First-principles data

With derived from harmonic phonons (r2SCAN+U, with PBEsol+U's Born charges), we obtain for ULi3F6 (P2_1/m, monoclinic) a harmonic heat capacity per volume at 298 K by r2SCAN+U of 3.19 MJ/(m³·K).
With derived from harmonic phonons (r2SCAN+U, with PBEsol+U's Born charges), we obtain for Cr3P4O14 (P-1, triclinic) a harmonic heat capacity per volume at 298 K by r2SCAN+U of 2.31 MJ/(m³·K).